amorphous HfSiO4, Cl on O's site, mean over sites | HSE06 hybrid DFT (remark: this method missed its lab check; a learned potential made the glass; only 1 of 6 sites gave a value) | vertical charge transition level above the VBM, charge -1 to 0: 2.58 eV | vertical defect level below E_c, charge state -1 to 0: 3.30 eV
amorphous HfAl2O5, Ga on Al's site, mean over sites | HSE06 hybrid DFT (remark: this method missed its lab check; a learned potential made the glass; only 3 of 6 sites gave a value; often inside a band) | vertical charge transition level above the VBM, charge -1 to -2: 6.09 eV | vertical defect level below E_c, charge state -1 to -2: -0.38 eV